tetragonal PbTiO3(001) film (space group P4mm) between two short-circuited SrO-terminated SrRuO3(001) electrodes, 17 cation planes thick, ending in TiO2, cubic perovskite SrRuO3 strained to fit the film, abrupt single-domain model, with Hf in place of all the outermost cations at its top interface, polarized toward the top interface, planes counted from the interface that the polarization points away from by r²SCAN+rVV10 (remark: not checked against measurements) -> DOS at the Fermi level in cation layer 13 1.5e-05 per eV per cation, DOS at the Fermi level in cation layer 14 1.1e-05 per eV per cation, DOS at the Fermi level in cation layer 15 0.00034 per eV per cation, DOS at the Fermi level in cation layer 16 0.00075 per eV per cation, DOS at the Fermi level in cation layer 17 0.0085 per eV per cation
T-phase (P4mm) BaTiO3 (001) layer between two grounded Ag (001) contacts, 17 cation planes thick, ending in TiO2, fcc Ag strained to fit the film, abrupt single-domain model, planes counted from the interface that the polarization points away from by r²SCAN+rVV10 (remark: not checked against measurements) -> DOS at the Fermi level in cation layer 13 1.1 per eV per cation, DOS at the Fermi level in cation layer 14 0.012 per eV per cation, DOS at the Fermi level in cation layer 15 0.75 per eV per cation, DOS at the Fermi level in cation layer 16 0.0076 per eV per cation, DOS at the Fermi level in cation layer 17 0.24 per eV per cation
tetragonal BaTiO3(001) film (space group P4mm) between two short-circuited SrO-terminated SrRuO3(001) electrodes, 17 cation planes with TiO2 outermost, ε_biaxial = -2%, SrRuO3 (Pm-3m perovskite) strained to the film's in-plane cell, sharp-interface monodomain model, planes indexed across the film from the tail to the head of P by r²SCAN+rVV10 (remark: not checked against measurements) -> DOS at the Fermi level in cation layer 13 3.3e-05 per eV per cation, DOS at the Fermi level in cation layer 14 4.9e-06 per eV per cation, DOS at the Fermi level in cation layer 15 0.00070 per eV per cation, DOS at the Fermi level in cation layer 16 0.00078 per eV per cation, DOS at the Fermi level in cation layer 17 0.024 per eV per cation
a shorted capacitor of tetragonal (P4mm) BaTiO3 (001) between Pt(001) electrodes, 17 cation planes thick, ending in BaO, at -3% biaxial strain, fcc Pt strained to fit the film, single domain, planes counted from the interface that the polarization points away from by r²SCAN+rVV10 (remark: not checked against measurements; an interface reacted) -> DOS at the Fermi level in cation layer 13 1.2e-06 per eV per cation, DOS at the Fermi level in cation layer 14 0.00030 per eV per cation, DOS at the Fermi level in cation layer 15 0.00012 per eV per cation, DOS at the Fermi level in cation layer 16 0.0057 per eV per cation, DOS at the Fermi level in cation layer 17 0.020 per eV per cation
shorted MIM structure with nickel-terminated NiAl(001) plates and a (001)-oriented P4mm BaTiO3 insulator, film: 17 cation layers, termination: TiO2, electrodes: NiAl (CsCl prototype) strained to the film, model: abrupt single-domain, layer order: interface to interface in the direction of P by r²SCAN+rVV10 (remark: not checked against measurements) -> DOS at the Fermi level in cation layer 13 0.29 per eV per cation, DOS at the Fermi level in cation layer 14 0.0044 per eV per cation, DOS at the Fermi level in cation layer 15 0.38 per eV per cation, DOS at the Fermi level in cation layer 16 0.0082 per eV per cation, DOS at the Fermi level in cation layer 17 0.39 per eV per cation
T-phase (P4mm) BaTiO3 (001) layer between two grounded V (001) contacts, 16 cation planes thick, ending in TiO2 below and BaO above, bcc V strained to fit the film, abrupt single-domain model, polarized away from the top interface, planes counted from the interface that the polarization points away from by r²SCAN+rVV10 (remark: not checked against measurements; the electrode is strained by up to 5.9%) -> DOS at the Fermi level in cation layer 13 0.0032 per eV per cation, DOS at the Fermi level in cation layer 14 0.23 per eV per cation, DOS at the Fermi level in cation layer 15 0.0080 per eV per cation, DOS at the Fermi level in cation layer 16 0.83 per eV per cation
a shorted capacitor of tetragonal (P4mm) PbTiO3 (001) between Pt(001) electrodes, 17 cation planes thick, ending in TiO2, fcc Pt strained to fit the film, abrupt single-domain model, planes counted from the interface that the polarization points away from by r²SCAN+rVV10 (remark: not checked against measurements) -> DOS at the Fermi level in cation layer 13 0.00093 per eV per cation, DOS at the Fermi level in cation layer 14 0.00074 per eV per cation, DOS at the Fermi level in cation layer 15 0.024 per eV per cation, DOS at the Fermi level in cation layer 16 0.045 per eV per cation, DOS at the Fermi level in cation layer 17 0.26 per eV per cation
a shorted capacitor of tetragonal (P4mm) PbZr0.5Ti0.5O3 (001) between RuO2-ended SrRuO3(001) electrodes, 17 cation planes thick, ending in PbO, ordered alloy, cubic perovskite SrRuO3 strained to fit the film, abrupt single-domain model, planes counted from the interface that the polarization points away from by r²SCAN+rVV10 (remark: not checked against measurements) -> DOS at the Fermi level in cation layer 13 3.4e-05 per eV per cation, DOS at the Fermi level in cation layer 14 0.00063 per eV per cation, DOS at the Fermi level in cation layer 15 0.0027 per eV per cation, DOS at the Fermi level in cation layer 16 0.027 per eV per cation, DOS at the Fermi level in cation layer 17 0.11 per eV per cation
a shorted capacitor of tetragonal (P4mm) PbZr0.5Ti0.5O3 (001) between NiO2-ended LaNiO3(001) electrodes, 17 cation planes thick, ending in PbO, ordered alloy, cubic perovskite LaNiO3 strained to fit the film, abrupt single-domain model, planes counted from the interface that the polarization points away from by r²SCAN+rVV10 (remark: not checked against measurements; the electrode is strained by up to 5.1%) -> DOS at the Fermi level in cation layer 13 1.6e-05 per eV per cation, DOS at the Fermi level in cation layer 14 0.00096 per eV per cation, DOS at the Fermi level in cation layer 15 0.00017 per eV per cation, DOS at the Fermi level in cation layer 16 0.020 per eV per cation, DOS at the Fermi level in cation layer 17 0.0039 per eV per cation
short-circuited capacitor of tetragonal P4mm BaTiO3(001) with TiC(001) electrodes, 17 cation planes thick, ending in TiO2, rock-salt TiC strained to fit the film, abrupt single-domain model, planes counted from the interface that the polarization points away from by r²SCAN+rVV10 (remark: not checked against measurements; the electrode is strained by up to 8.2%) -> DOS at the Fermi level in cation layer 13 0.012 per eV per cation, DOS at the Fermi level in cation layer 14 0.00033 per eV per cation, DOS at the Fermi level in cation layer 15 0.072 per eV per cation, DOS at the Fermi level in cation layer 16 0.0027 per eV per cation, DOS at the Fermi level in cation layer 17 0.28 per eV per cation
T-phase (P4mm) PbTiO3 (001) layer between two grounded V (001) contacts, 17 cation planes thick, ending in PbO, bcc V strained to fit the film, abrupt single-domain model, planes counted from the interface that the polarization points away from by r²SCAN+rVV10 (remark: not checked against measurements; the electrode is strained by up to 7.9%) -> DOS at the Fermi level in cation layer 13 0.00049 per eV per cation, DOS at the Fermi level in cation layer 14 0.012 per eV per cation, DOS at the Fermi level in cation layer 15 0.013 per eV per cation, DOS at the Fermi level in cation layer 16 0.62 per eV per cation, DOS at the Fermi level in cation layer 17 0.15 per eV per cation
a shorted capacitor of tetragonal (P4mm) PbTiO3 (001) between Rh(001) electrodes, 17 cation planes thick, ending in PbO, fcc Rh strained to fit the film, abrupt single-domain model, planes counted from the interface that the polarization points away from by r²SCAN+rVV10 (remark: not checked against measurements) -> DOS at the Fermi level in cation layer 13 6.5e-05 per eV per cation, DOS at the Fermi level in cation layer 14 0.0012 per eV per cation, DOS at the Fermi level in cation layer 15 0.0029 per eV per cation, DOS at the Fermi level in cation layer 16 0.021 per eV per cation, DOS at the Fermi level in cation layer 17 0.11 per eV per cation
short-circuited capacitor of tetragonal P4mm KNbO3(001) with TiC(001) electrodes, 16 cation planes thick, ending in NbO2 below and KO above, rock-salt TiC strained to fit the film, abrupt single-domain model, polarized toward the top interface, planes counted from the interface that the polarization points away from by r²SCAN+rVV10 (remark: not checked against measurements; the electrode is strained by up to 8.1%) -> DOS at the Fermi level in cation layer 13 0.45 per eV per cation, DOS at the Fermi level in cation layer 14 0.0078 per eV per cation, DOS at the Fermi level in cation layer 15 0.60 per eV per cation, DOS at the Fermi level in cation layer 16 0.0088 per eV per cation
shorted MIM structure with nickel-terminated NiAl(001) plates and a (001)-oriented P4mm PbTiO3 insulator, film: 17 cation layers, termination: PbO, electrodes: NiAl (CsCl prototype) strained to the film, model: abrupt single-domain, layer order: interface to interface in the direction of P by r²SCAN+rVV10 (remark: not checked against measurements) -> DOS at the Fermi level in cation layer 13 4.7e-05 per eV per cation, DOS at the Fermi level in cation layer 14 0.00091 per eV per cation, DOS at the Fermi level in cation layer 15 0.0034 per eV per cation, DOS at the Fermi level in cation layer 16 0.016 per eV per cation, DOS at the Fermi level in cation layer 17 0.12 per eV per cation
tetragonal BaTiO3(001) film (space group P4mm) between two short-circuited IrO2-terminated SrIrO3(001) electrodes, 17 cation planes thick, ending in BaO, cubic perovskite SrIrO3 strained to fit the film, abrupt single-domain model, planes counted from the interface that the polarization points away from by r²SCAN+rVV10 (remark: not checked against measurements) -> DOS at the Fermi level in cation layer 13 7.4e-06 per eV per cation, DOS at the Fermi level in cation layer 14 0.00057 per eV per cation, DOS at the Fermi level in cation layer 15 0.00086 per eV per cation, DOS at the Fermi level in cation layer 16 0.026 per eV per cation, DOS at the Fermi level in cation layer 17 0.014 per eV per cation
short-circuited capacitor of tetragonal P4mm BaTiO3(001) with VN(001) electrodes, 17 cation planes thick, ending in BaO, rock-salt VN strained to fit the film, abrupt single-domain model, planes counted from the interface that the polarization points away from by r²SCAN+rVV10 (remark: not checked against measurements) -> DOS at the Fermi level in cation layer 13 0.0012 per eV per cation, DOS at the Fermi level in cation layer 14 0.099 per eV per cation, DOS at the Fermi level in cation layer 15 0.0012 per eV per cation, DOS at the Fermi level in cation layer 16 0.087 per eV per cation, DOS at the Fermi level in cation layer 17 0.024 per eV per cation
T-phase (P4mm) BaTiO3 (001) layer between two grounded Ir (001) contacts, 16 cation planes thick, ending in TiO2 below and BaO above, fcc Ir strained to fit the film, abrupt single-domain model, polarized away from the top interface, planes counted from the interface that the polarization points away from by r²SCAN+rVV10 (remark: not checked against measurements) -> DOS at the Fermi level in cation layer 13 0.0040 per eV per cation, DOS at the Fermi level in cation layer 14 0.36 per eV per cation, DOS at the Fermi level in cation layer 15 0.0086 per eV per cation, DOS at the Fermi level in cation layer 16 0.15 per eV per cation
a shorted capacitor of tetragonal (P4mm) KNbO3 (001) between Ir-ended IrAl(001) electrodes, 17 cation planes thick, ending in NbO2, CsCl-type IrAl strained to fit the film, abrupt single-domain model, planes counted from the interface that the polarization points away from by r²SCAN+rVV10 (remark: not checked against measurements; the electrode is strained by up to 6.1%) -> DOS at the Fermi level in cation layer 13 0.27 per eV per cation, DOS at the Fermi level in cation layer 14 0.0044 per eV per cation, DOS at the Fermi level in cation layer 15 0.33 per eV per cation, DOS at the Fermi level in cation layer 16 0.0057 per eV per cation, DOS at the Fermi level in cation layer 17 0.33 per eV per cation
a shorted capacitor of tetragonal (P4mm) BaTiO3 (001) between Au(001) electrodes, 16 cation planes thick, ending in TiO2 below and BaO above, fcc Au strained to fit the film, abrupt single-domain model, polarized toward the top interface, reached by spontaneous reversal from the opposite polarity, planes counted from the interface that the polarization points away from by r²SCAN+rVV10 (remark: not checked against measurements) -> DOS at the Fermi level in cation layer 13 0.00065 per eV per cation, DOS at the Fermi level in cation layer 14 0.00021 per eV per cation, DOS at the Fermi level in cation layer 15 0.0086 per eV per cation, DOS at the Fermi level in cation layer 16 0.020 per eV per cation
T-phase (P4mm) KNbO3 (001) layer between two grounded Au (001) contacts, 17 cation planes thick, ending in KO, fcc Au strained to fit the film, abrupt single-domain model, planes counted from the interface that the polarization points away from by r²SCAN+rVV10 (remark: not checked against measurements) -> DOS at the Fermi level in cation layer 13 1.2e-06 per eV per cation, DOS at the Fermi level in cation layer 14 0.0012 per eV per cation, DOS at the Fermi level in cation layer 15 2.4e-05 per eV per cation, DOS at the Fermi level in cation layer 16 0.012 per eV per cation, DOS at the Fermi level in cation layer 17 0.0072 per eV per cation
a shorted capacitor of tetragonal (P4mm) KNbO3 (001) between Al(001) electrodes, 16 cation planes thick, ending in NbO2 below and KO above, fcc Al strained to fit the film, abrupt single-domain model, polarized away from the top interface, planes counted from the interface that the polarization points away from by r²SCAN+rVV10 (remark: not checked against measurements; an electrode reconstructed) -> DOS at the Fermi level in cation layer 13 0.0044 per eV per cation, DOS at the Fermi level in cation layer 14 0.32 per eV per cation, DOS at the Fermi level in cation layer 15 0.0090 per eV per cation, DOS at the Fermi level in cation layer 16 0.72 per eV per cation
shorted MIM structure with iridium-terminated IrAl(001) plates and a (001)-oriented P4mm PbTiO3 insulator, film: 17 cation layers, termination: TiO2, electrodes: IrAl (CsCl prototype) strained to the film, model: abrupt single-domain, layer order: interface to interface in the direction of P by r²SCAN+rVV10 (remark: not checked against measurements; the electrode is strained by up to 8.3%) -> DOS at the Fermi level in cation layer 13 0.074 per eV per cation, DOS at the Fermi level in cation layer 14 0.0030 per eV per cation, DOS at the Fermi level in cation layer 15 0.30 per eV per cation, DOS at the Fermi level in cation layer 16 0.043 per eV per cation, DOS at the Fermi level in cation layer 17 0.13 per eV per cation
T-phase (P4mm) KNbO3 (001) layer between two grounded Pd (001) contacts, 16 cation planes thick, ending in NbO2 below and KO above, fcc Pd strained to fit the film, abrupt single-domain model, polarized toward the top interface, planes counted from the interface that the polarization points away from by r²SCAN+rVV10 (remark: not checked against measurements) -> DOS at the Fermi level in cation layer 13 0.0018 per eV per cation, DOS at the Fermi level in cation layer 14 0.00012 per eV per cation, DOS at the Fermi level in cation layer 15 0.028 per eV per cation, DOS at the Fermi level in cation layer 16 0.019 per eV per cation
a shorted capacitor of tetragonal (P4mm) KNbO3 (001) between Pt(001) electrodes, 17 cation planes thick, ending in NbO2, fcc Pt strained to fit the film, abrupt single-domain model, planes counted from the interface that the polarization points away from by r²SCAN+rVV10 (remark: not checked against measurements) -> DOS at the Fermi level in cation layer 13 0.26 per eV per cation, DOS at the Fermi level in cation layer 14 0.0045 per eV per cation, DOS at the Fermi level in cation layer 15 0.36 per eV per cation, DOS at the Fermi level in cation layer 16 0.014 per eV per cation, DOS at the Fermi level in cation layer 17 0.42 per eV per cation
tetragonal PbZr0.5Ti0.5O3(001) film (space group P4mm) between two short-circuited VO2-terminated SrVO3(001) electrodes, 17 cation planes thick, ending in PbO, ordered alloy, cubic perovskite SrVO3 strained to fit the film, abrupt single-domain model, planes counted from the interface that the polarization points away from by r²SCAN+rVV10 (remark: not checked against measurements) -> DOS at the Fermi level in cation layer 13 0.00010 per eV per cation, DOS at the Fermi level in cation layer 14 0.0017 per eV per cation, DOS at the Fermi level in cation layer 15 0.0040 per eV per cation, DOS at the Fermi level in cation layer 16 0.090 per eV per cation, DOS at the Fermi level in cation layer 17 0.041 per eV per cation
tetragonal BaTiO3(001) film (space group P4mm) between two short-circuited MoO2-terminated SrMoO3(001) electrodes, 17 cation planes thick, ending in BaO, cubic perovskite SrMoO3 strained to fit the film, abrupt single-domain model, planes counted from the interface that the polarization points away from by r²SCAN+rVV10 (remark: not checked against measurements) -> DOS at the Fermi level in cation layer 13 0.0036 per eV per cation, DOS at the Fermi level in cation layer 14 0.35 per eV per cation, DOS at the Fermi level in cation layer 15 0.0054 per eV per cation, DOS at the Fermi level in cation layer 16 0.43 per eV per cation, DOS at the Fermi level in cation layer 17 0.014 per eV per cation
T-phase (P4mm) KNbO3 (001) layer between two grounded Ag (001) contacts, 16 cation planes thick, ending in NbO2 below and KO above, fcc Ag strained to fit the film, abrupt single-domain model, polarized toward the top interface, reached by spontaneous reversal from the opposite polarity, planes counted from the interface that the polarization points away from by r²SCAN+rVV10 (remark: not checked against measurements) -> DOS at the Fermi level in cation layer 13 0.00013 per eV per cation, DOS at the Fermi level in cation layer 14 2.3e-05 per eV per cation, DOS at the Fermi level in cation layer 15 0.0027 per eV per cation, DOS at the Fermi level in cation layer 16 0.012 per eV per cation